First-principles data

[HSE06 on r2SCAN+rVV10 geometries] 2L GaS in the parallel AbbA BccB structure, under 4 GPa of vertical compressive stress, atomic planes lettered upward, capitals mark anions (remark: not checked against measurements): interlayer electrostatic potential difference (top minus bottom, averaged over each layer's atoms) = -20.8 mV
[HSE06 on r2SCAN+rVV10 geometries] 180°-rotated CaBr₂ homobilayer of CdI₂ type in the AbC AcB stacking, atomic planes listed from the bottom, A/B/C for anions and a/b/c for cations (remark: not checked against measurements): interlayer electrostatic potential difference (top minus bottom, averaged over each layer's atoms) = -36.0 mV
[HSE06 on r2SCAN+rVV10 geometries] 2L GaSe in the parallel AbbA BccB structure, under 1 GPa of vertical compressive stress, atomic planes lettered upward, capitals mark anions (remark: not checked against measurements): interlayer electrostatic potential difference (top minus bottom, averaged over each layer's atoms) = -23.5 mV